First-principles data

Formula	Method	E − E_quartz [kJ/mol per T]
SiO2 molecular sieve of framework type OFF (355 K, 1 bar)	PBE-D3(BJ)	12.7